DFT results

rearranged form of amorphous Si3N4 with F and NH, one impact of a neutral 25 eV Cl atom, incident along the normal, on a line that passes 1.77 Å from H 0.7 Å above the top and 1.30 Å from N at the top, slab at 0 K, at the moment of the greatest force on the projectile; r2SCAN+rVV10 on r2SCAN geometries (remark: not checked against measurements; one trajectory, not a mean; a learned potential made the glass); potential energy change ΔE$_{pot}$ from the resting slab and far-off projectile: 10.20 eV
fluorinated monoclinic HfO2(-111), with 18.3 F per nm², after adding 3.1 HF per nm², one impact of a neutral 25 eV Ar atom, at the instant of maximum force on the projectile, normal incidence onto a 0 K slab, aimed 0.1 Å from the highest Hf, flight line 0.82 Å from F (1.7 Å above the top) and 0.10 Å from Hf (at the top); r2SCAN+rVV10 on r2SCAN geometries (remark: not checked against measurements; one trajectory, not a mean); potential energy change ΔE$_{pot}$ from the resting slab and far-off projectile: 6.92 eV
Si(100)(2×1)-Cl, one Cl per dimer atom, with F substituted for Cl at 3.4 nm⁻², one impact of a neutral 25 eV Ar atom, normal incidence aimed 1.55 Å from F and 1.89 Å from Si, the first 1.5 Å above the top and the second at the top, slab at 0 K, at F$_{max}$ on the projectile; PBEsol on r2SCAN geometries (remark: not checked against measurements; one trajectory, not a mean); potential energy change ΔE$_{pot}$ from the resting slab and far-off projectile: 11.86 eV
non-crystalline SiO$_{2}$ with F, in reconstructed form, one impact of a neutral 25 eV Ar atom, incident along the normal, aimed at a point 0.1 Å from the highest atom, which is F, on a line that passes 0.10 Å from F 0.8 Å above the top and 1.02 Å from Si 0.4 Å below the top, slab at 0 K, at the moment of the greatest force on the projectile; r2SCAN meta-GGA (remark: not checked against measurements; one trajectory, not a mean; a learned potential made the glass); potential energy change ΔE$_{pot}$ from the resting slab and far-off projectile: 10.17 eV